Simulation summary

| Crystal | Space group | measured | Method | Remark | ΔH_f [eV per atom] |
|---|---|---|---|---|---|
| Cu2HgSnSe3Te | Cm | - | PET-OMAD-S (machine-learned potential) | - | -0.21 |
| TiV2Cr | P4/mmm | - | MS0 | - | 0.07 |
| Ag4HfTe3S | Cm | - | DFT (PBEsol) | - | -0.32 |
| Sr2AgAs | Fm-3m | - | MS2 | - | -0.69 |
| mercuric sulfide (HgS) | P42/mnm | HgS (P3121): formation enthalpy -58.16 kJ/mol, or -0.3014 eV/atom (298 K, red form) | hybrid DFT (HSE06) | doubtful: it includes the strain energy of another functional's geometry | -0.19 |
| Co4AlInGaGe | Pmm2 | - | DFT (PBEsol) | - | -0.21 |
| ordered Ni2Ge0.5Si0.5 | P4/mmm | - | rev-vdW-DF2 | - | -0.29 |
| GaPS2Se2 | C2 | - | PET-OMat-S+D3(BJ) (machine-learned potential) | - | -0.39 |
| CaZn2P | Cm | - | DFT (LDA) | - | -0.38 |
| BaMgPtGe2 | I-4m2 | - | hybrid DFT (HSE06) | - | -0.65 |
| Ca2RuPtO6 | C2/m | - | DFT (r2SCAN) | - | -1.96 |
| TiZrV2N4 | P3m1 | - | PET-OMat-S (machine-learned potential) | - | -1.33 |
| CsZnAs | P-6m2 | - | hybrid DFT (HSE06) | - | -0.52 |
| ordered Hf0.5Ti0.5IrAgGa | P-4m2 | - | DFT (r2SCAN) | - | -0.41 |
| CaAg5 | P6/mmm | - | r2SCAN+SOC | doubtful: it includes the strain energy of another functional's geometry | -0.15 |
| GaSe | Fm-3m | GaSe (phase not stated): formation enthalpy -0.835 eV/atom (298 K) | DFT (r2SCAN) | - | -0.39 |
| ZnAl2SnN4 | I-4 | - | MACE-MPA-0+D3(BJ) (machine-learned potential) | - | -0.83 |
| ordered Sn0.5Ge0.5InN2 | I-42m | - | DFT (r2SCAN) | - | 0.13 |
| TiWP | Pmmn | - | rVV10 | doubtful: it includes the strain energy of another functional's geometry | -0.47 |
| Zr2Co2Sn | Cmmm | - | hybrid DFT (HSE06) | doubtful: it relaxed to a cell whose proportions differ from the given one's by over 8% | -0.24 |
| NiFe3 | Pmmm | - | MACE-MPA-0 (machine-learned potential) | doubtful: it relaxed to a cell whose proportions differ from the given one's by over 8% | 0.06 |
| Co5NiAl2 | I4/mmm | - | DFT (PBEsol) | - | -0.22 |
| Ga2Si2O7 | C2/m | - | DFT (LDA) | doubtful: it includes the strain energy of another functional's geometry | -2.70 |
| Cd3Zn3S4Te2 | P3m1 | - | PBEsol+D3(BJ) | doubtful: it includes the strain energy of another functional's geometry | -0.56 |